DFT results

| crystal | symmetry | case | functional | result |
|---|---|---|---|---|
| InGa5AlAs7 | R3m | neutral Ga vacancy (site 1 of 5), 42-atom cell, from the pure elements | MACE-MPA-0 (machine-learned potential) | formation energy 2.7 eV |
| NbW3Al2N6 | P1 | - | r²SCAN | length of lattice vector a 5.225 Å; unit-cell parameter b 5.225 Å; lattice constant c 6.578 Å |